Computed values

PET-OMat-S+D3(BJ) (machine-learned potential) run on Bi4SSe5 (Pm) finished: E_f = -0.40 eV per atom
PBE+D3(BJ) run on zinc-blende GaP (F-43m), (110) surface, 15.4 Å film (remark: doubtful: it includes the strain energy of another functional's geometry) finished: surface energy γ = 1.07 J/m² [lab value: surface energy = 0.94 J/m² ((110) face, fracture energy, fracture experiments)]
PBEsol run on Ni2GeSi (P21), (100) slab, 13.8 Å film finished: density of states N(E) averaged over approximately EF ± 0.2 eV = 0.406 states/eV per atom
PBEsol run on tetragonal zinc fluoride, (110) slab, 6.8 Å film finished: calculated bandgap = 3.39 eV [lab value: bulk ZnF2 (P42/mnm): band gap = 7.0 eV]
PET-OMAD-S (machine-learned potential) run on Ta3CN2 (P-6m2), substitutional Nb impurity at the Ta site (next to 6 N), 1 in 12 finished: energy of substitution = 0.06 eV
PBEsol run on Ge3Si2C (Imm2), (100) surface, 3.6 Å film finished: average nearest-neighbor distance = 2.108 Å, extent of the slab's atomic coordinates along the surface normal = 5.464 Å, shortest interatomic distance = 1.792 Å
SevenNet-l3i5 (machine-learned potential) run on Sn5GeSi2 (Cm) finished: longitudinal sound speed in the polycrystalline material = 3.805 km s⁻¹, vt (polycrystal) = 1.903 km s⁻¹, Debye temperature from elastic constants = 204.8 K
PBEsol run on TiPtSe3Te, substitutional As impurity at the Te site in a sheet, 12.5% As (remark: doubtful) finished: work function φ = 4.57 eV
PBEsol run on Ga2AlPAs2 (Pm) finished: cell parameter a = 6.854 Å, unit-cell edge length b = 3.958 Å, cell length c = 9.688 Å
LDA run on lead titanate (Pm), substitutional In impurity at the Pb site, 1 in 6 (remark: doubtful: it includes the strain energy of another functional's geometry) finished: energy of substitution = 0.92 eV
PBE run on SnSi3Ge4 (P-4m2), neutral Ge antisite on the Sn site, 32-atom cell finished: calculated widest gap in the density of states around EF = 0.217 eV, calculated occupied-unoccupied gap = 0.217 eV
PBEsol run on BeAlCo2 (Fm-3m) finished: volume = 9.9 Å³ per atom